Simulation summary

Calculations on MnFeZrGe2 (space group I-4m2) (at 3 GPa) with PBEsol yield a magnetic moment of 0.72 μB/atom. Calculations on Hg3S2Se (space group R3m, #160) with r2SCAN0 yield a calculated band gap of 0.84 eV.